- InSb (F-43m) with Cd on 6.25% of the In sites (9.0×10²⁰ cm⁻³), periodic array of neutral dopants, at the undoped r2SCAN+rVV10 lattice, no spin-orbit coupling: TASK on r2SCAN geometries (remark: not checked against measurements) penetration of the Fermi level into the valence band of the impurity-free host with as many holes in a uniform negative background 0.322 eV
- GaP (F-43m) with Cd on 1.56% of the Ga sites (3.9×10²⁰ cm⁻³), periodic array of neutral dopants, at the undoped r2SCAN lattice, no spin-orbit coupling: TASK on r2SCAN geometries (remark: not checked against measurements) Fermi level position below the valence band maximum 0.135 eV, height of the conduction-band minimum (CBM) above the Fermi energy 2.436 eV
- P-4m2 InAlP2 with 6.8×10²⁰ Be atoms/cm³ occupying 6.25% of the In positions, periodically doped ordered alloy, neutral impurities, r2SCAN cell parameters from before doping, excluding SOC: HSE06 on r2SCAN geometries (remark: not checked against measurements) hole Fermi energy Ev − EF of the undoped host at equal hole density in the rigid-band approximation 0.219 eV, Fermi-level density of states N(EF) for the same number of holes in rigid host bands 6.5e+21 per eV per cm³
- Cd-substituted SiGe (F-43m, 3.12% Cd occupancy on the Ge site, 7.3×10²⁰ cm⁻³), periodically doped ordered alloy, neutral impurities, r2SCAN cell parameters from before doping, excluding SOC: TASK on r2SCAN geometries (remark: not checked against measurements) hole Fermi energy Ev − EF of the undoped host at equal hole density in the rigid-band approximation 0.501 eV, Fermi-level density of states N(EF) for the same number of holes in rigid host bands 5e+21 per eV per cm³
- Cd-substituted AlP (F-43m, 3.12% Cd occupancy on the Al site, 7.6×10²⁰ cm⁻³), without spin-orbit coupling, periodic arrangement of neutral dopant atoms, undoped bulk r2SCAN cell dimensions: TASK on r2SCAN geometries (remark: not checked against measurements) hole Fermi energy Ev − EF of the undoped host at equal hole density in the rigid-band approximation 0.132 eV, Fermi-level density of states N(EF) for the same number of holes in rigid host bands 8.3e+21 per eV per cm³
- InAs (F-43m) with Ca on 1.56% of the In sites (2.8×10²⁰ cm⁻³), periodic array of neutral dopants, at the undoped r2SCAN+rVV10 lattice, no spin-orbit coupling: r2SCAN (remark: not checked against measurements) Fermi level position below the valence band maximum 0.104 eV, height of the conduction-band minimum (CBM) above the Fermi energy 0.282 eV
- CdTe (F-43m) with As on 6.25% of the Te sites (9.0×10²⁰ cm⁻³), periodic array of neutral dopants, at the undoped r2SCAN+rVV10 lattice, no spin-orbit coupling: HSE06 on r2SCAN geometries (remark: not checked against measurements) hole Fermi energy Ev − EF of the undoped host at equal hole density in the rigid-band approximation 0.206 eV, Fermi-level density of states N(EF) for the same number of holes in rigid host bands 6.9e+21 per eV per cm³
- Ge-substituted InSb (F-43m, 1.56% Ge occupancy on the Sb site, 2.3×10²⁰ cm⁻³), neutral dopants in a periodic supercell, lattice constants fixed at the undoped r2SCAN+rVV10 values, without SOC: LAK on r2SCAN geometries (remark: not checked against measurements) hole Fermi energy Ev − EF of the undoped host at equal hole density in the rigid-band approximation 0.126 eV, Fermi-level density of states N(EF) for the same number of holes in rigid host bands 2.8e+21 per eV per cm³
- Cd-doped GaSb (F-43m, 6.25% of Ga sites substituted, 1.1×10²¹ cm⁻³), neutral dopants in a periodic supercell, lattice constants fixed at the undoped r2SCAN+rVV10 values, without SOC: HSE06 on r2SCAN geometries (remark: not checked against measurements) penetration of the Fermi level into the valence band of the impurity-free host with as many holes in a uniform negative background 0.388 eV
- N-substituted ZnSe (F-43m, 3.12% N occupancy on the Se site, 6.9×10²⁰ cm⁻³), without spin-orbit coupling, periodic arrangement of neutral dopant atoms, undoped bulk r2SCAN cell dimensions: LAK on r2SCAN geometries (remark: not checked against measurements) Fermi level position below the valence band maximum 0.129 eV, height of the conduction-band minimum (CBM) above the Fermi energy 2.279 eV
- V-substituted SiGe (F-43m, 1.56% V occupancy on the Ge site, 3.7×10²⁰ cm⁻³), periodically doped ordered alloy, neutral impurities, r2SCAN cell parameters from before doping, excluding SOC: r2SCAN (remark: not checked against measurements) penetration of the Fermi level into the valence band of the impurity-free host with as many holes in a uniform negative background 0.190 eV
- BAs (F-43m) with Si on 3.12% of the As sites (1.1×10²¹ cm⁻³), periodic array of neutral dopants, at the undoped r2SCAN lattice, no spin-orbit coupling: r2SCAN (remark: not checked against measurements) Fermi level position below the valence band maximum 0.377 eV, height of the conduction-band minimum (CBM) above the Fermi energy 1.693 eV
- Be-doped BP (F-43m, 3.12% of B sites substituted, 1.3×10²¹ cm⁻³), without spin-orbit coupling, periodic arrangement of neutral dopant atoms, undoped bulk r2SCAN cell dimensions: LAK on r2SCAN geometries (remark: not checked against measurements) Fermi level position below the valence band maximum 0.341 eV, height of the conduction-band minimum (CBM) above the Fermi energy 2.030 eV
- Ge-substituted InSb (F-43m, 3.12% Ge occupancy on the Sb site, 4.5×10²⁰ cm⁻³), neutral dopants in a periodic supercell, lattice constants fixed at the undoped r2SCAN+rVV10 values, without SOC: LAK on r2SCAN geometries (remark: not checked against measurements) penetration of the Fermi level into the valence band of the impurity-free host with as many holes in a uniform negative background 0.198 eV
- Be-substituted SiGe (F-43m, 1.56% Be occupancy on the Ge site, 3.7×10²⁰ cm⁻³), periodically doped ordered alloy, neutral impurities, r2SCAN cell parameters from before doping, excluding SOC: TASK on r2SCAN geometries (remark: not checked against measurements) penetration of the Fermi level into the valence band of the impurity-free host with as many holes in a uniform negative background 0.329 eV
- Zn-substituted AlAs (F-43m, 3.12% Zn occupancy on the Al site, 6.8×10²⁰ cm⁻³), without spin-orbit coupling, periodic arrangement of neutral dopant atoms, undoped bulk r2SCAN cell dimensions: HSE06 on r2SCAN geometries (remark: not checked against measurements) hole Fermi energy Ev − EF of the undoped host at equal hole density in the rigid-band approximation 0.150 eV, Fermi-level density of states N(EF) for the same number of holes in rigid host bands 6.7e+21 per eV per cm³